Formula, Symmetry, Case, Functional, Average volume per atom [Å³/atom]
GeBiSbTe4, I-4m2, -, PET-OMat-S (machine-learned potential), 33
Ge3Si3N8, Pm, -0.75% uniaxial strain along [010], PET-MAD-S 1.6 (machine-learned potential), 11